First-principles data

1. gas-phase dissociation Ta(NMe2)2 → Ta(NMe2) + NMe2: CCSD(T)//ωB97X-D3(BJ) (remark: not checked against measurements) dissociation energy at 0 K 4.02 eV
2. gas-phase dissociation Te(NEt2)(OH) → Te(OH) + NEt2: r2SCAN-D4//ωB97X-D3(BJ) (remark: not checked against measurements) dissociation energy at 0 K 1.76 eV
3. gas-phase dissociation SnMe2(tBu) → SnMe2 + tBu: CCSD(T)//ωB97X-D3(BJ) (remark: not checked against measurements) dissociation energy at 0 K 1.36 eV
4. mono-THF adduct CoCl2(thf) dissociating in the gas phase to CoCl2 and free tetrahydrofuran, thf: tetrahydrofuran: r2SCAN-D4//ωB97X-D3(BJ) (remark: not checked against measurements) dissociation energy at 0 K 0.98 eV
5. the gas-phase dissociation ZnHPh → ZnH + Ph: CCSD(T)//ωB97X-D3(BJ) (remark: not checked against measurements) dissociation energy at 0 K 3.76 eV
6. Fe(CO)5(g) dissociating to Fe(CO)4(g) and CO(g): CCSD(T)//ωB97X-D3(BJ) (remark: not checked against measurements; some of this molecule's thresholds have a large triples correction; a ground state's spin is unsure) dissociation energy at 0 K 1.87 eV
7. gas-phase dissociation Y(NMe2)3 → Y(NMe2)2 + NMe2: PBE0-D3(BJ)//ωB97X-D3(BJ) (remark: not checked against measurements) dissociation energy at 0 K 3.34 eV
8. the gas-phase dissociation Nb(NMe2)2 → Nb(NMe2) + NMe2: CCSD(T)//ωB97X-D3(BJ) (remark: not checked against measurements) dissociation energy at 0 K 3.75 eV
9. gas-phase dissociation YCp2Br → YCpBr + Cp: PBE0-D3(BJ)//ωB97X-D3(BJ) (remark: not checked against measurements) dissociation energy at 0 K 4.46 eV